## Fr2MnI2Cl4 (space group I4/mmm)
HISS results
remark: doubtful: the cell and its end members may not have kept one structure
ΔH$_{mix}$ relative to Fr$_2$MnCl$_6$ (Fm$\bar{3}$m) and Fr$_2$MnI$_6$ (Fm$\bar{3}$m): -54.23 meV per atom